DFT results

LDA gives the (010) surface of HfPtSi2 (space group Pmc21) (13.6 Å film) an electronic DOS in a window of about ±0.2 eV centered on the Fermi energy of 0.563 states/eV per atom.

PBE+D3(BJ) predicts that La3Pb7 (space group Cmmm) has an electronic DOS in a window of about ±0.2 eV centered on the Fermi energy of 0.547 states/eV per atom.

SCC-DFTB (tight binding) gives a fcc silver(001) slab (film 14.2 angstroms in thickness) an electronic DOS in a window of about ±0.2 eV centered on the Fermi energy of 0.317 states/eV per atom.

GGA-PBEsol gives the (010) surface of CoNiGeSi (space group Pmc21) (5.8 Å film) an electronic DOS in a window of about ±0.2 eV centered on the Fermi energy of 0.488 states/eV per atom.

GGA-PBE predicts that a bcc molybdenum(111) slab (film 6.3 angstroms in thickness) has an electronic DOS in a window of about ±0.2 eV centered on the Fermi energy of 1.068 states/eV per atom.

revPBE predicts that CNTi2 (space group P-3m1, #164) has an electronic DOS in a window of about ±0.2 eV centered on the Fermi energy of 0.422 states/eV per atom and an average Fermi velocity of 3.756 10⁵ m/s.

GGA-PBE predicts that NbAs2 (space group I4/mmm) has an electronic DOS in a window of about ±0.2 eV centered on the Fermi energy of 0.466 states/eV per atom and an average Fermi velocity of 8.089 10⁵ m/s.

PBE+D3(BJ) gives a 2D sheet of S2SeTeZr2 (space group Pm, #6) (1-layer slab) (remark: doubtful) an electronic DOS in a window of about ±0.2 eV centered on the Fermi energy of 0.128 states/eV per atom.

GGA-PBEsol gives Bi2In2Ni3 (space group C2/m, #12) an electronic DOS in a window of about ±0.2 eV centered on the Fermi energy of 0.532 states/eV per atom.

GGA-PBE gives a thin (001)-oriented layer of nickel monosilicide (ca. 11 Å thick) an electronic DOS in a window of about ±0.2 eV centered on the Fermi energy of 0.405 states/eV per atom.

GGA-PBE gives the (010) surface of WP2 (space group Cmc21) (11.1 Å film) an electronic DOS in a window of about ±0.2 eV centered on the Fermi energy of 0.379 states/eV per atom.

GGA-PBE predicts that an Al2CoNi(100) slab (space group P2_1, #4) (film 9.1 angstroms in thickness) has an electronic DOS in a window of about ±0.2 eV centered on the Fermi energy of 0.594 states/eV per atom.

PBE+D3(BJ) gives SSeTi (space group P3m1, #156) an electronic DOS in a window of about ±0.2 eV centered on the Fermi energy of 0.262 states/eV per atom.

GGA-PBEsol gives an AsPRu2(100) slab (space group Pmn2_1, #31) (film 8.0 angstroms in thickness) an electronic DOS in a window of about ±0.2 eV centered on the Fermi energy of 0.649 states/eV per atom.

GGA-PBEsol predicts that a C2ScTa(11-20) slab (space group R-3m, #166) (film 9.6 angstroms in thickness) has an electronic DOS in a window of about ±0.2 eV centered on the Fermi energy of 0.271 states/eV per atom.

r²SCAN gives a Ge2IrNi3Si2(100) slab (space group I4mm, #107) (film 9.3 angstroms in thickness) an electronic DOS in a window of about ±0.2 eV centered on the Fermi energy of 0.388 states/eV per atom.

LDA gives Si4TiZr (space group F222, #22) an electronic DOS in a window of about ±0.2 eV centered on the Fermi energy of 0.361 states/eV per atom.

GGA-PBEsol gives a HfN3Ti2(110) slab (space group I4/mmm, #139) (film 6.5 angstroms in thickness) an electronic DOS in a window of about ±0.2 eV centered on the Fermi energy of 0.366 states/eV per atom.

LDA gives a thin (001)-oriented layer of hafnium carbide (ca. 14 Å thick) an electronic DOS in a window of about ±0.2 eV centered on the Fermi energy of 0.129 states/eV per atom.

r²SCAN predicts that a thin (110)-oriented layer of AsPdSe (ca. 9 Å thick) has an electronic DOS in a window of about ±0.2 eV centered on the Fermi energy of 0.417 states/eV per atom.

GGA-PBE predicts that a C2SiTa(11-20) slab (space group P6_3mc, #186) (film 4.8 angstroms in thickness) has an electronic DOS in a window of about ±0.2 eV centered on the Fermi energy of 0.294 states/eV per atom.

GGA-PBE gives the (101) surface of phi-AgIn2 (space group I4/mcm) (11.2 Å film) (remark: doubtful) an electronic DOS in a window of about ±0.2 eV centered on the Fermi energy of 0.373 states/eV per atom.

LDA gives GeSn (space group Fmmm, #69) an electronic DOS in a window of about ±0.2 eV centered on the Fermi energy of 0.365 states/eV per atom and an average Fermi velocity of 9.396 10⁵ m/s.

GGA-PBE gives a Si2TaTi(100) slab (space group Immm, #71) (film 5.3 angstroms in thickness) an electronic DOS in a window of about ±0.2 eV centered on the Fermi energy of 0.789 states/eV per atom.

GGA-PBEsol predicts that a FeB-type titanium monosilicide(010) slab (film 9.1 angstroms in thickness) has an electronic DOS in a window of about ±0.2 eV centered on the Fermi energy of 0.587 states/eV per atom.

GGA-PBEsol gives an ω-titanium(0001) slab (film 14.9 angstroms in thickness) an electronic DOS in a window of about ±0.2 eV centered on the Fermi energy of 0.992 states/eV per atom.

GGA-PBE predicts that the (111) surface of PtCu3 (space group Pm-3m) (6.5 Å film) (remark: doubtful) has an electronic DOS in a window of about ±0.2 eV centered on the Fermi energy of 0.358 states/eV per atom.

WC gives a L10 NiPt(110) slab (space group P4/mmm, #123) (film 9.5 angstroms in thickness) an electronic DOS in a window of about ±0.2 eV centered on the Fermi energy of 1.560 states/eV per atom, a spin polarization P close to the Fermi level of -54.84 % and a largest on-site spin moment of 0.802 Bohr magnetons.

r²SCAN gives the (010) surface of HfTiSi4 (space group Amm2) (7.2 Å film) an electronic DOS in a window of about ±0.2 eV centered on the Fermi energy of 0.609 states/eV per atom.

GGA-PBEsol gives an AsNbPTa(010) slab (space group Imm2, #44) (film 6.8 angstroms in thickness) an electronic DOS in a window of about ±0.2 eV centered on the Fermi energy of 0.597 states/eV per atom.

GGA-PBEsol gives the (001) surface of fcc La (space group Fm-3m) (20.4 Å film) (remark: doubtful) an electronic DOS in a window of about ±0.2 eV centered on the Fermi energy of 1.628 states/eV per atom.

LDA gives a thin (110)-oriented layer of FeSbTi (approximately 8 Å thick, with Sc on the outermost Ti sites) an electronic DOS in a window of about ±0.2 eV centered on the Fermi energy of 1.033 states/eV per atom, a spin polarization P close to the Fermi level of -2.94 % and a largest on-site spin moment of 0.267 Bohr magnetons.